First-principles data

1. CaLaRu4Si4 (space group P4/mmm): r2SCAN shear modulus 77 GPa, Young's modulus 192 GPa
2. BeZnSi₂N₄ (space group I4̄): r2SCAN shear modulus 151 GPa, Young's modulus 370 GPa
3. Mn-Pd-Cd compound MnPd₂Cd (space group P2/m): r2SCAN shear modulus 51 GPa, Young's modulus 135 GPa
4. rhodium mercury phosphide (Rh₃Hg₂P) (space group P4₁32): PBEsol shear modulus 37 GPa, Young's modulus 104 GPa